Formula  Symmetry  Case  Functional  Remark  Result  experiment
Tl2AgAsS2  I-4m2  pressure: 1 GPa  r2SCAN meta-GGA  -  lattice constant a 4.269 Å; lattice constant c 17.71 Å; density 6.747 g/cm³; mean distance to the nearest neighbour 2.574 Å; mean distance from the Tl site to its 4 nearest neighbours 2.629 Å  -
Hg5ZnSe4Te2  P3m1  -  r2SCAN meta-GGA  -  volume 30.4 Å³ per atom  -
HfCu2MgTe4  I-42m  -  DFT (PBEsol)  -  volume 29.1 Å³ per atom  -
Ga3IrLa  I4mm  at the lattice parameters of LaNiGa3  AM05  -  density of states within about 0.2 eV of the Fermi level 0.558 states/eV per atom  -
ordered CoNiAs0.25P0.75  I4mm  -  r2SCAN meta-GGA  -  highest zone-centre vibration of the computed cell 472.7 cm⁻¹; energy of mixing from CoNiP and CoNiAs in the P4/nmm structure 8.316 meV/atom  -
Sc3Te2Se  P-3m1  -1.5% uniaxial deformation along [0001]  r2SCAN meta-GGA  -  density of states within about 0.2 eV of the Fermi level 0.736 states/eV per atom; energy relative to the unstrained cell 1.016 meV/atom; uniaxial stress, positive in tension -0.956 GPa  -
TaSn3S5Se3  Pm  -  BEEF-vdW  doubtful: it relaxed to a cell whose proportions differ from the given one's by over 8%  density of states within about 0.4 eV of the Fermi level 0.183 states/eV per atom  -
Ga2InP2As  I-4m2  pressure: 1 GPa  PET-MAD-S 1.6 (machine-learned potential)  -  volume 22.6 Å³ per atom  -
Co2WTi3  P4/mmm  -  HSE06 hybrid DFT  -  density of states within about 0.4 eV of the Fermi level 0.580 states/eV per atom  -
In4P3Sb  Amm2  +1.5% biaxial strain in the (100) plane  DFT-LDA  -  volume 27.5 Å³ per atom  -
AgCu3Cs4  Pmm2  -  BEEF-vdW  without LO-TO splitting  highest zone-center phonon 149 cm⁻¹  -
SnZnAu2Te4  I-42m  -  r2SCAN+D3(BJ)-ATM  -  volume 31.1 Å³ per atom  -
MoRu2TiN4  P3m1  -  PET-OMat-S (machine-learned potential)  -  formation energy -0.18 eV per atom  -
CdAgCa2  P4/mmm  at the lattice parameters of Ca2AgIn  DFT-LDA  -  density of states within about 0.2 eV of the Fermi level 0.747 states/eV per atom; mean Fermi velocity 5.296 10⁵ m/s  -
Cu3Sn  P63/mmc  -1.5% biaxial strain in the (11-20) plane  r2SCAN meta-GGA  -  lattice constant a 5.503 Å; lattice constant c 4.175 Å; density 9.225 g/cm³; mean distance to the nearest neighbour 2.593 Å; shortest distance from Cu to its first shell of neighbours 2.560 Å; longest distance from Cu to its first shell of neighbours 3.067 Å  unstrained Cu3Sn (phase not stated): density = 8.9 g/cm³ (298 K)
Ni3PtGe2Si2  Amm2  -  HSE06 hybrid DFT  doubtful: it includes the strain energy of another functional's geometry  formation energy -0.39 eV per atom  -
NaO4Cl  I-42m  -  DFT (PBEsol)  doubtful  lowest optical phonon at the zone centre (negative if imaginary) 116.0 cm⁻¹  -
Zn3Hf  Pm-3m  -  PET-OMat-S (machine-learned potential)  -  longitudinal speed of sound in a polycrystal 3.664 km/s; transverse speed of sound in a polycrystal 1.461 km/s; elastic Debye temperature 193.4 K  -
MgHg4S4Se  R3m  -1.6% biaxial strain in the (0001) plane  HISS  -  computed smallest direct gap 1.210 eV; energy relative to the unstrained cell 4.376 meV/atom; mean in-plane stress, positive in tension -1.716 GPa  -
SnHfZr  P4/nmm  -  optB88-vdW  -  density of states within about 0.2 eV of the Fermi level 0.750 states/eV per atom  -
Na2YAgI5Br  P1  -  HSE06 hybrid DFT  -  bulk modulus 11 GPa  -
AuKSe  Cmcm  -  DFT (PBEsol)  -  bulk modulus 15 GPa  -
CaB2SiO6  R-3  -  mBJ  -  computed smallest direct gap 8.331 eV  -
AlLaF6  Fm-3m  -  PET-MAD-S 1.6 (machine-learned potential)  without LO-TO splitting  highest zone-center phonon 627 cm⁻¹  -
ordered Si0.5Ge0.125Sn0.375  Cmm2  biaxial ε∥ = +1.5%, (001) plane  HSE06 hybrid DFT  doubtful  computed smallest direct gap 0.241 eV  -
Cr2Ti2CN  Imma  -  PBEsol+DMFT  -  largest lasting moment of a d shell in the paramagnet 0.254 μB; largest instantaneous moment of a d shell 1.961 μB; mass enhancement of the quasiparticles 1.262  -
SnAgCu  R-3m  -  PET-MAD-S 1.6 (machine-learned potential)  without LO-TO splitting  highest zone-center phonon 195 cm⁻¹  -
VK2Br3F  Immm  at the lattice parameters of K2VCl3F  HSE06 hybrid DFT  -  magnetic moment 0.43 μB per atom  -
NiSrSO6  P312  -  PBEsol+DMFT  -  largest lasting moment of a d shell in the paramagnet 0.000 μB; largest instantaneous moment of a d shell 1.177 μB  -
NbMoSe3Te  P3m1  -  optB88-vdW  -  density of states within about 0.2 eV of the Fermi level 0.529 states/eV per atom  -
Cu2SrTe2  I4/mmm  -2.4% uniaxial deformation along [100]  HSE06 hybrid DFT  -  lowest optical phonon at the zone centre (negative if imaginary) 51.57 cm⁻¹  -
ordered K0.5Na0.5AgC2N2  P2/m  pressure: 8 GPa  r2SCAN meta-GGA  -  lowest optical phonon at the zone centre (negative if imaginary) 15.94 cm⁻¹  -